[PW6B95-D3(BJ)//ωB97X-D3(BJ) (ωB97X-V for some structures)] W(CO)₅ + SiH₂Cl₂ → W(SiH₂Cl)Cl(CO)₅ (gas phase, oxidative addition) (remark: the same calculation in ωB97M-V missed its lab check on activation energies): activation enthalpy at 298 K (from separated reactants, singlet path) = -7.2 kJ/mol